formula  space group  lab value  theory  result
trigonal CrITe  P3m1, No. 156  -  r2SCAN+rVV10 fit to orders  magnon bandwidth by the fit to orders 135 meV; Curie-Weiss temperature by the fit to orders 518 K; mean-field Curie temperature by the fit to orders 518 K
BiMnO3  C2/c  BiMnO3 (monoclinic distorted perovskite): Curie-Weiss temperature 130 K (magnetic susceptibility)  r2SCAN+U fit to orders  magnon bandwidth by the fit to orders 196 meV; Curie-Weiss temperature by the fit to orders 598 K; mean-field Curie temperature by the fit to orders 648 K; spin-wave stiffness by the fit to orders 119 meV Å²
monoclinic trivanadium pentoxide (V₃O₅)  P2₁/c, No. 14  V3O5 (C2/c): Curie-Weiss temperature -97 K (fit above the metal-insulator transition)  r2SCAN+U fit to orders  magnon bandwidth by the fit to orders 220 meV; Curie-Weiss temperature by the fit to orders 197 K; mean-field Curie temperature by the fit to orders 261 K; spin-wave stiffness by the fit to orders 111 meV Å²
monoclinic Cr₂I₂SSe  P2₁/m, No. 11  -  r2SCAN+rVV10 fit to orders  magnon bandwidth by the fit to orders 89 meV; Curie-Weiss temperature by the fit to orders 364 K; mean-field Curie temperature by the fit to orders 364 K; spin-wave stiffness by the fit to orders 122 meV Å²
orthorhombic chromium dioxide (CrO₂)  Pmmn, No. 59  -  r2SCAN+rVV10 fit to orders  magnon bandwidth by the fit to orders 794 meV; Curie-Weiss temperature by the fit to orders 1590 K; mean-field ordering temperature by the fit to orders 1590 K
Cr2Te2S  Pbcn  -  r2SCAN+rVV10 fit to orders  magnon bandwidth by the fit to orders 108 meV; Curie-Weiss temperature by the fit to orders 415 K; mean-field Curie temperature by the fit to orders 415 K; spin-wave stiffness by the fit to orders 214 meV Å²
rock-salt cobalt(II) oxide  Fm3̄m, No. 225  Curie-Weiss temperature -330 K (MgO type)  r2SCAN+U fit to orders  magnon bandwidth by the fit to orders 68 meV; Curie-Weiss temperature by the fit to orders -198 K; magnon speed by the fit to orders 19.7 km/s; mean-field Néel temperature by the fit to orders 351 K
orthorhombic BrCr₂ISe₂  Pmm2, No. 25  -  r2SCAN+rVV10 fit to orders  magnon bandwidth by the fit to orders 91 meV; Curie-Weiss temperature by the fit to orders 361 K; mean-field ordering temperature by the fit to orders 362 K
orthorhombic chromium selenide bromide (CrSeBr)  Pmmn, No. 59  -  r2SCAN+rVV10 fit to orders  magnon bandwidth by the fit to orders 80 meV; Curie-Weiss temperature by the fit to orders 336 K; mean-field Curie temperature by the fit to orders 336 K; spin-wave stiffness by the fit to orders 63 meV Å²
hexagonal BrGdI  P6₃mc, No. 186  -  r2SCAN+rVV10 fit to orders  magnon bandwidth by the fit to orders 74 meV; Curie-Weiss temperature by the fit to orders 714 K; mean-field ordering temperature by the fit to orders 714 K
GdBrCl  P63mc  -  r2SCAN+rVV10 fit to orders  magnon bandwidth by the fit to orders 75 meV; Curie-Weiss temperature by the fit to orders 730 K; mean-field ordering temperature by the fit to orders 730 K
rhombohedral Cr₄K₄SeTe₇  R3m, No. 160  -  r2SCAN+rVV10 fit to orders  magnon bandwidth by the fit to orders 105 meV; Curie-Weiss temperature by the fit to orders 406 K; mean-field Curie temperature by the fit to orders 406 K